Formula & Space group & measured & Functional & Result \\
\hline
Cr$_2$Te$_2$Se & #166 & - & r2SCAN+rVV10 & modulus of rigidity 23.3 GPa; elastic modulus (E) 57.7 GPa; Poisson's ratio ν 0.24; crystal density 6.13 g/cc; bulk modulus B 32.0 GPa; universal anisotropy 2.0 \\
CaHfAsP & #160 & - & r2SCAN & ΔH$_f$ -1.40 eV/atom \\
YScCr$_2$O$_6$ & #146 & - & r2SCAN+U & elastic tensor component C$_{11}$ 342 GPa; elastic tensor component C$_{12}$ 167 GPa; elastic tensor component C$_{13}$ 120 GPa; elastic tensor component C$_{33}$ 207 GPa; elastic tensor component C$_{44}$ 106 GPa; elastic tensor component C$_{14}$ -12.0 GPa \\
K$_3$PtHS$_2$O$_6$Cl$_2$ & #36 & - & r2SCAN & ΔH$_f$ -1.62 eV/atom \\
CaCoCH & P4/nmm & - & HSE06 & theoretical VBM–CBM gap 0.00 eV \\
copper germanate & #148 & CuGeO3 (Pmma): bulk modulus 40 GPa & r2SCAN & band-gap shift per unit pressure -3.1 meV/GPa; theoretical band-gap deformation potential dE_g/d ln V 0.23 eV; theoretical derivative of the smallest direct gap with respect to ln V -0.30 eV; d(log moment)/d(log volume) -0.02; bulk modulus B 74.2 GPa \\
CaMg$_2$Pt$_2$ & #139 & - & r2SCAN & unscreened free-electron (Drude) plasma energy 5.45 eV; lowest unscreened intraband plasma energy over electric-field directions 4.43 eV; energy of the lowest plasmon mode 7.60 eV; absorptance averaged over the solar spectrum in the opaque limit 41 %; daylight transmission at 10 nm thickness 28 %; hyperbolic window width 0.00 eV \\
MnCmOTe$_2$ & #12 & - & r2SCAN & cell volume per atom 22.9 A^3/atom \\
LiTl$_2$CuSe$_2$ & #72 & - & HSE06 & theoretical minimum direct band gap 1.17 eV; theoretical band gap with SOC 0.67 eV; theoretical minimum direct band gap with spin-orbit coupling 1.11 eV \\
Hf4ZnC2N & R-3m & - & r2SCAN & intraband plasma frequency 3.11 eV; √⟨v_F²⟩ 4.91 ×10⁵ m/s; product of resistivity and mean free path 26.1 ×10⁻¹⁶ Ω m²; lowest Drude plasma frequency 2.49 eV; largest intraband plasma frequency 3.37 eV; ρ × λ (best axis) 22.4 ×10⁻¹⁶ Ω m² \\
Y$_2$Mn$_3$Al & #166 & - & r2SCAN & elastic tensor component C$_{11}$ 133 GPa; elastic tensor component C$_{12}$ 29.2 GPa; elastic tensor component C$_{13}$ 28.6 GPa; elastic tensor component C$_{33}$ 135 GPa; elastic tensor component C$_{44}$ 45.4 GPa; elastic tensor component C$_{14}$ 5.4 GPa \\
CeCoGa$_5$ & #123 & - & r2SCAN & average Bader volume per Ce atom 19.4 Å^3; average Bader volume per Co atom 14.3 Å^3; average Bader volume per Ga atom 18.0 Å^3 \\
PuVO5 & C2/c & - & r2SCAN+U & electron occupation of the 6d subshell per plutonium atom 1.4; DOS-weighted average of E − E$_{VBM}$ over occupied Pu 6d states -3.44 eV; electron occupation of the 5f subshell per plutonium atom 4.6; DOS-weighted average of E − E$_{VBM}$ over occupied Pu 5f states -2.05 eV; electron occupation of the 3d subshell per vanadium atom 2.9; DOS-weighted average of E − E$_{VBM}$ over occupied V 3d states -3.58 eV \\
orthorhombic AuSc2N & Cmcm & - & r2SCAN & μ$_{0M}$ 0.053 T; spin polarisation at the Fermi level -20 % \\
PuRhPdAu & Pmmm & - & r2SCAN & density of states at the Fermi level 0.45 per eV per atom \\
Ag$_4$ZnGa$_4$ & #139 & - & r2SCAN & lightness (L*) 92; color coordinate a* 0.00; b* 1; chroma C* 1 \\
Ba$_2$MgIn$_4$Al$_3$ & #115 & - & r2SCAN & electron occupation of the 3p subshell per aluminum atom 2.4; occupied Al 3p band centre relative to E$_F$ -2.83 eV \\
TiTaRu$_2$ & #123 & - & r2SCAN & nearest-neighbour Ti–Ru distance 2.67 angstrom; nearest-neighbour Ta–Ru distance 2.72 angstrom \\
Y3PdAu2 & P4/mmm & - & r2SCAN & electron occupation of the 4d subshell per yttrium atom 2.1; occupied Y 4d band centre relative to E$_F$ -2.51 eV; electron occupation of the 4d subshell per palladium atom 9.3; occupied Pd 4d band centre relative to E$_F$ -3.28 eV; electron occupation of the 5d subshell per gold atom 9.6; occupied Au 5d band centre relative to E$_F$ -5.10 eV \\
TmOsB$_4$ & #55 & - & r2SCAN & ε$_2$ at 3 eV excluding the intraband (Drude) term 12; ε$_2$ at 5 eV excluding the intraband (Drude) term 12 \\
Y$_2$NiSb & #62 & - & r2SCAN & electron occupation of the 4d subshell per yttrium atom 2.1; occupied Y 4d band centre relative to E$_F$ -2.20 eV; electron occupation of the 3d subshell per nickel atom 8.9; occupied Ni 3d band centre relative to E$_F$ -1.94 eV; electron occupation of the 5s subshell per antimony atom 1.5; occupied Sb 5s band centre relative to E$_F$ -9.99 eV \\
Ca$_2$RhIr$_3$Sb$_4$ & #115 & - & r2SCAN & electron occupation of the 4d subshell per rhodium atom 8.6; occupied Rh 4d band centre relative to E$_F$ -2.70 eV; electron occupation of the 5d subshell per iridium atom 8.3; occupied Ir 5d band centre relative to E$_F$ -3.03 eV; electron occupation of the 5s subshell per antimony atom 1.6; occupied Sb 5s band centre relative to E$_F$ -10.48 eV \\
Sc6MgMn2 & Immm & - & r2SCAN & cell volume per atom 22.4 A^3/atom \\
germanium arsenide & #166 & - & r2SCAN+rVV10 & 400–700 nm absorption cross section per volume of a sphere in water in the small-particle limit 4.0 μm²/μm³; 700–1350 nm absorption cross section per volume of a sphere in water in the small-particle limit 0.32 μm²/μm³ \\
MgRh$_2$As & #123 & - & r2SCAN & ε$_2$ at 0.5 eV excluding the intraband (Drude) term 26; ε$_2$ at 0.75 eV excluding the intraband (Drude) term 30; ε$_2$ at 1 eV excluding the intraband (Drude) term 24; ε$_2$ at 1.25 eV excluding the intraband (Drude) term 20; ε$_2$ at 1.5 eV excluding the intraband (Drude) term 18; ε$_2$ at 2 eV excluding the intraband (Drude) term 21 \\
Ba$_2$CuGe$_2$Si & #69 & - & r2SCAN & cell volume per atom 26.2 A^3/atom \\
FeV$_2$Se$_5$ & #63 & - & r2SCAN+rVV10 & net spin moment 0.00 μB per atom \\
K2TlInBr4 & P2/m & - & r2SCAN+rVV10 & m* of holes at 4° from the normal to (001) 2.5 m₀; m$_h$* (4° from a) 6.1 m₀; b-axis hole effective mass 6.5 m₀ \\
SrCrRhP$_2$ & #119 & - & r2SCAN & density of states at the Fermi level 0.34 per eV per atom \\
AgSnTeS4 & Imma & - & r2SCAN & ε$_2$ at 0.5 eV excluding the intraband (Drude) term 7.6; ε$_2$ at 0.75 eV excluding the intraband (Drude) term 10; ε$_2$ at 1 eV excluding the intraband (Drude) term 3.9; ε$_2$ at 1.25 eV excluding the intraband (Drude) term 1.8; ε$_2$ at 1.5 eV excluding the intraband (Drude) term 3.9; ε$_2$ at 2 eV excluding the intraband (Drude) term 3.9 \\
scandium sesquisulfide & #62 & - & r2SCAN & cell volume per atom 19.9 A^3/atom \\
Gd$_6$H$_2$C$_3$O & #12 & - & r2SCAN & electron occupation of the 5d subshell per gadolinium atom 1.9; occupied Gd 5d band centre relative to E$_F$ -2.72 eV; electron occupation of the 4f subshell per gadolinium atom 7.0; occupied Gd 4f band centre relative to E$_F$ -4.80 eV; electron occupation of the 1s subshell per hydrogen atom 1.2; occupied H 1s band centre relative to E$_F$ -5.15 eV \\